GeSiO4 (P3121)
functional: r2SCAN+rVV10
shear modulus μ: 35 GPa
elastic modulus (E): 84 GPa

MgGeSb2 (I-42d)
functional: r2SCAN+rVV10
shear modulus μ: 20 GPa
elastic modulus (E): 53 GPa

PbPtTe (P213)
functional: r²SCAN
shear modulus μ: 42 GPa
elastic modulus (E): 110 GPa

PdAg₂Au₂ (#2)
functional: r²SCAN
shear modulus μ: 36 GPa
elastic modulus (E): 98 GPa

V₃₆CrRh₁₇C₁₈ (#187)
functional: r²SCAN
shear modulus μ: 109 GPa
elastic modulus (E): 285 GPa

Cs6K3AlSb4 (P63/mmc)
functional: r2SCAN+rVV10
shear modulus μ: 9 GPa
elastic modulus (E): 23 GPa

Y₃ZnN (#221)
functional: r²SCAN
shear modulus μ: 66 GPa
elastic modulus (E): 158 GPa

Gd₂Os (#139)
functional: r2SCAN+rVV10
shear modulus μ: 28 GPa
elastic modulus (E): 72 GPa